DFT results

Formula; Symmetry; Functional; Result
monoclinic Sc4AsTeSe2; P2/m; r²SCAN; "mean Bader basin volume (Sc) 11.7 Å³; mean Bader basin volume (As) 30.8 Å³; mean Bader basin volume (Te) 35.5 Å³; mean Bader basin volume (Se) 30.3 Å³"
Dy2Al3Ge4; Cmce; r²SCAN; "mean Bader basin volume (Dy) 17.1 Å³; mean Bader basin volume (Al) 9.3 Å³; mean Bader basin volume (Ge) 27.4 Å³"
monoclinic Zr3Te4; C2/m; r²SCAN+rVV10; "mean Bader basin volume (Zr) 16.3 Å³; mean Bader basin volume (Te) 35.4 Å³"
C21H18O; P-1; r²SCAN+rVV10; "mean Bader basin volume (C) 10.5 Å³; mean Bader basin volume (H) 6.4 Å³; mean Bader basin volume (O) 18.1 Å³"
orthorhombic MnTiO3; Cmcm; r²SCAN+U; "mean Bader basin volume (Mn) 12.2 Å³; mean Bader basin volume (Ti) 7.8 Å³; mean Bader basin volume (O) 17.6 Å³"
La2CuTiSe5; Cmc21; r²SCAN; "mean Bader basin volume (La) 21.4 Å³; mean Bader basin volume (Cu) 13.6 Å³; mean Bader basin volume (Ti) 11.2 Å³; mean Bader basin volume (Se) 28.7 Å³"
orthorhombic Cs5P2I2; Cmce; r²SCAN+rVV10; "mean Bader basin volume (Cs) 39.8 Å³; mean Bader basin volume (P) 39.9 Å³; mean Bader basin volume (I) 57.9 Å³"
monoclinic Pr2AuP2O; C2/m; r²SCAN; "mean Bader basin volume (Pr) 19.0 Å³; mean Bader basin volume (Au) 24.3 Å³; mean Bader basin volume (P) 23.8 Å³; mean Bader basin volume (O) 14.0 Å³"